First-principles data

compound	method	remark	shortest Ti–N bond length between adsorbate and surface [Å]	d_min(Ti_ads-Ti_surf) [Å]	shortest C–Ti bond length between adsorbate and surface [Å]	shortest Cl–Ti bond length between adsorbate and surface [Å]	shortest N–Ti bond length between adsorbate and surface [Å]	longest C–C bond in the adsorbed species [Å]
Ti(HCl)(NH2)CpCl adsorbed on N/Ti-terminated TiN(100)	rev-vdW-DF2	close to its periodic image, so may depend on the cell's size; some starts fell apart, so it may be short-lived	1.93	2.76	2.44	2.74	2.22	1.47